Computed values

Cd₂Hg₃Te₅ in No. 160, (0001) in-plane biaxial strain of -3%, no out-of-plane cell relaxation
functional: r2SCAN meta-GGA
remark: without LO-TO splitting
highest optical phonon frequency at Γ: 166 1/cm

LaAg2GeSi in I4mm
functional: DFT (PBEsol)
volume: 19.6 A^3/atom

PtRh₂Al₄ in No. 65
functional: r2SCAN meta-GGA
λ_ep: 0.338
electronic mean free path at T = 300 K: 16.37 nm

TiFeIrIn in No. 216
functional: DFT (PBEsol)
wavenumber of the lowest-lying optical phonon at the Brillouin zone centre (negative if imaginary): 192.9 1/cm